Calculated properties

r2SCAN+SOC run on Al2CTa3 (P4132), (001)-oriented surface, film thickness 8.8 Å finished: electron work function = 4.06 eV
DFT-PBEsol run on Y8Si5As (I-4) finished: electronic density of states near the Fermi level (within about 0.4 eV) = 0.576 states/eV per atom
DFT-PBEsol run on Nb2B3 (C2/c), Ti substituting for Nb (12-fold site), 1 in 20 finished: electronic density of states near the Fermi level (within about 0.4 eV) = 0.280 states/eV per atom
MACE-MPA-0 (machine-learned potential) run on CuOSZn (P3m1), (11-20)-oriented surface, film thickness 6.6 Å finished: surface formation energy = 0.39 J/m2